Fe₆GeSi (P4/mmm); PBEsol; density of states N(E) averaged over approximately EF ± 0.4 eV 0.945 states/eV per atom; spin polarization near the Fermi level -50.40 %; highest spin magnetic moment among all atomic sites 2.130 μB
Ti₅In₃ intermetallic (Cmmm), Sn substitutional on In (next to 4 In and 8 Ti), 1 in 12; LDA; density of states N(E) averaged over approximately EF ± 0.4 eV 1.266 states/eV per atom
Mg₅ZnIn₂ intermetallic (C2/m); r2SCAN+rVV10; density of states N(E) averaged over approximately EF ± 0.4 eV 0.355 states/eV per atom
Ti₆Ge₂Si (P31m), neutral vacancy on the Ge sublattice, 54-atom cell; r2SCAN+SOC; density of states N(E) averaged over approximately EF ± 0.4 eV 0.711 states/eV per atom
1T-VS₂; r2SCAN+D3(BJ); density of states N(E) averaged over approximately EF ± 0.4 eV 0.545 states/eV per atom; spin polarization near the Fermi level 67.88 %; highest spin magnetic moment among all atomic sites 1.084 μB
tetragonal YC₂ (I4/mmm), Na substitutional on Y, 1 in 8; BEEF-vdW; density of states N(E) averaged over approximately EF ± 0.4 eV 0.243 states/eV per atom
rhodium platinum nickel germanide RhPtNi₂Ge₂ (P4mm); PBEsol; density of states N(E) averaged over approximately EF ± 0.4 eV 0.505 states/eV per atom
Mg7Au2In (I4/mmm); AM05; density of states N(E) averaged over approximately EF ± 0.4 eV 0.373 states/eV per atom
titanium tin bismuth nitride Ti₄SnBiN₂ (P-6m2), Sb substitutional on Bi, 1 in 4; r2SCAN; density of states N(E) averaged over approximately EF ± 0.4 eV 0.566 states/eV per atom
zirconium niobium cobalt silicide ZrNbCoSi₂ (I-4m2), Al substitutional on Co, 1 in 5; PBEsol; density of states N(E) averaged over approximately EF ± 0.4 eV 0.801 states/eV per atom; spin polarization near the Fermi level -4.52 %; net spin magnetization integrated over the cell 6.044 μB; highest spin magnetic moment among all atomic sites 1.001 μB
titanium tantalum carbide Ti₃TaC (C2/m); PBEsol; density of states N(E) averaged over approximately EF ± 0.4 eV 0.972 states/eV per atom
BaLaAl2O6 (P4/mmm); PBEsol; density of states N(E) averaged over approximately EF ± 0.4 eV 0.621 states/eV per atom
ruthenium oxide RuO₂ (P4₂/mnm), S substitutional on O, 1 in 16; PBEsol; density of states N(E) averaged over approximately EF ± 0.4 eV 0.631 states/eV per atom
Nb₃Ir intermetallic (Pm-3n); HISS; density of states N(E) averaged over approximately EF ± 0.4 eV 0.396 states/eV per atom
Zr₈C₃N₂ (C2/m), O substitutional on C (site 2 of 2), 1 in 6; HSE12s; density of states N(E) averaged over approximately EF ± 0.4 eV 0.374 states/eV per atom
IrZnGa₄ intermetallic (I4/mcm), neutral vacancy on the Ir sublattice, 24-atom cell; r2SCAN+SOC; density of states N(E) averaged over approximately EF ± 0.4 eV 0.376 states/eV per atom